DFT results

hybrid DFT (HSE06) run on vacant Ga site holding 3 added H near the interface between amorphous HfO2 and the amorphous InGa3Zn2O8 beneath it, 3.0 Å into the a-InGa3Zn2O8 from interface 1 (remark: one site in one model; includes a wider rearrangement of the stack; not checked against measurements) finished: interstitial-H binding energy (positive if bound) relative to 3 separate H_i 4.9 Å into amorphous InGa3Zn2O8, Fermi energy at the a-InGa3Zn2O8 gap center = -0.57 eV, E_bind (>0 if bound) with respect to 3 separate H_i at 4.9 Å inside a-InGa3Zn2O8, EF at the a-InGa3Zn2O8 conduction-band minimum = 1.28 eV